compound & system & functional & remark & result \\
\hline
Si$_3$Ge (space group P-4m2) in which Cd replaces 6.25% of the Ge atoms (7.5×10²⁰ cm⁻³) & chemically ordered alloy, periodic neutral impurities, r2SCAN lattice of the undoped host, spin-orbit coupling neglected & r2SCAN & not checked against measurements; its carriers are neither clearly free nor bound & conduction-band shift ΔE$_c$ relative to the undoped crystal, aligned at the host cores 0.097 eV; CBM spectral weight 95 %; Cd contribution to the conduction band minimum 2.7 % \\
Mg-doped 4H-SiC (P6₃mc, 1.56% of Si sites substituted, 7.6×10²⁰ cm⁻³) & neutral dopant in a periodic supercell, quasi-cubic site with 4 C neighbors, undoped r2SCAN lattice parameters, 3m site symmetry, without SOC & LAK on r2SCAN geometries & not checked against measurements; another form is close in energy, and other methods may prefer it & conduction-band shift ΔE$_c$ relative to the undoped crystal, aligned at the host cores 0.036 eV; CBM spectral weight 99 %; Mg contribution to the conduction band minimum 0.3 %; exchange splitting of the conduction band minimum (minority minus majority spin) 0.000 eV \\